{"compound": "β-trisilicon tetranitride", "system": "O–O defect pair (Oᵢ–Oᵢ), charge 0, C1 symmetry, atom: the defect's N, with 1 N and 1 Si as neighbours", "method": "r2SCAN", "remark": "further local modes may be missing", "bond angle N-N-Si [degrees]": 135}